Within binary-encounter-Bethe (BEB) theory on G0W0 levels//ωB97X-D3(BJ), gaseous V(O)Et3 (name: triethyloxovanadium) (remark: not checked against measurements) is found to have a maximum total electron-impact ionization cross section of 24.1 Å² and an E(σ_max) for electron-impact ionization of 76 eV.
gaseous AlMe(NCO) (name: (isocyanato)(methyl)aluminium) was studied in binary-encounter-Bethe (BEB) theory on G0W0 levels//ωB97X-D3(BJ) (remark: this method missed its lab check), where its maximum total electron-impact ionization cross section equals 11.0 Å².
gaseous i-C3F7I (name: heptafluoro-2-iodopropane) was studied in binary-encounter-Bethe (BEB) theory on G0W0 levels//ωB97X-D3(BJ) (remark: this method missed its lab check), where its maximum total electron-impact ionization cross section equals 16.7 Å².
gaseous SiH2(py) (name: dihydrido(pyridine)silicon) was studied in binary-encounter-Bethe (BEB) theory on G0W0 levels//ωB97X-D3(BJ) (remark: this method missed its lab check), where its maximum total electron-impact ionization cross section equals 18.3 Å².
gaseous Zn(OH) (name: hydroxozinc) was studied in binary-encounter-Bethe (BEB) theory on G0W0 levels//ωB97X-D3(BJ) (remark: this method missed its lab check), where its maximum total electron-impact ionization cross section equals 5.49 Å².
gaseous Zr(MeCp) (name: (methylcyclopentadienyl)zirconium) was studied in binary-encounter-Bethe (BEB) theory on G0W0 levels//ωB97X-D3(BJ) (remark: not checked against measurements; a ground state's spin is unsure), where its maximum total electron-impact ionization cross section equals 23.5 Å² and its E(σ_max) for electron-impact ionization equals 62 eV.
Within binary-encounter-Bethe (BEB) theory on G0W0 levels//ωB97X-D3(BJ), gaseous NbCl4(NCO) (name: tetrachloro(isocyanato)niobium) (remark: not checked against measurements) is found to have a maximum total electron-impact ionization cross section of 22.2 Å² and an E(σ_max) for electron-impact ionization of 74 eV.
Within binary-encounter-Bethe (BEB) theory on G0W0 levels//ωB97X-D3(BJ), gaseous Mo(PhEt)(CO)3 (name: tricarbonyl(ethylbenzene)molybdenum) (remark: not checked against measurements) is found to have a maximum total electron-impact ionization cross section of 35.4 Å² and an E(σ_max) for electron-impact ionization of 76 eV.
gaseous ZnCl(dmae) (name: chloro(2-dimethylaminoethoxo)zinc) was studied in binary-encounter-Bethe (BEB) theory on Hartree-Fock orbitals with an ωB97M-V threshold (remark: this method missed its lab check), where its maximum total electron-impact ionization cross section equals 18.8 Å².
gaseous SnH3(OMe) (name: trihydrido(methoxo)tin) was studied in binary-encounter-Bethe (BEB) theory on Hartree-Fock orbitals with an ωB97M-V threshold (remark: this method missed its lab check), where its maximum total electron-impact ionization cross section equals 9.24 Å².
gaseous TaF5 (name: tantalum pentafluoride) was studied in binary-encounter-Bethe (BEB) theory on G0W0 levels//ωB97X-D3(BJ) (remark: not checked against measurements), where its maximum total electron-impact ionization cross section equals 9.39 Å² and its E(σ_max) for electron-impact ionization equals 118 eV.
gaseous CClBrI2 (name: bromochlorodiiodomethane) was studied in binary-encounter-Bethe (BEB) theory on Hartree-Fock orbitals with an ωB97M-V threshold (remark: this method missed its lab check), where its maximum total electron-impact ionization cross section equals 18.5 Å².